DFT results

r2SCAN-D4/SMD//B3LYP-D4 predicts that the aqueous cleavage of the Si-O bond of Si(OSi(OH)3)(OH)2-OSi(OH)3 (a cluster model of SiO2) by HF with H3O⁺ (3 further explicit waters, etchant at 1 mol/L, its parts already together, associative path) (remark: this method missed its lab check) has a Gibbs energy of the product complex relative to the separated reactants (25 °C) of -1.0 kJ/mol.